DFT results

Q: What does r2SCAN give for Ga3P2As (space group P3m1, no. 156)?
A: The V/N is 21.3 Å^3/atom.